We ran DFT-PBEsol on a neutral Cd_{In} center in spinel In2CdO4 (28-atom supercell) and found that its computed largest energy gap near the Fermi level is 0.485 eV and its computed HOMO-LUMO energy gap ΔEHL is 0.000 eV.
When a (11-20)-oriented trigonal Al2GaP3 surface (P3m1) (3.9 Å slab) is calculated with DFT-HSE06, the computed electronic band gap is 2.9 eV.